## K3Nb2AsSe11 (Cc)
r2SCAN+rVV10 results
mean electron effective mass: 1.50 m_e

## RbLuZnTe2S (Cmcm)
r2SCAN+rVV10 results
mean electron effective mass: 0.46 m_e

## K2AmCl6 (P21/c)
r2SCAN+rVV10 results
mean electron effective mass: 8.00 m_e

## C32H22Cl2N2O4Pd (P-1)
r2SCAN+rVV10 results
mean electron effective mass: 3.80 m_e

## Ga4SnS7 (Pmn21)
r2SCAN results
mean electron effective mass: 1.10 m_e

## BPBr6 (Pnma)
r2SCAN+rVV10 results
mean electron effective mass: 2.20 m_e

## Ra2AcSbO6 (R-3)
r2SCAN results
mean electron effective mass: 0.33 m_e

## thallium chromate (Tl2CrO4) (Pnma)
r2SCAN results
mean electron effective mass: 3.50 m_e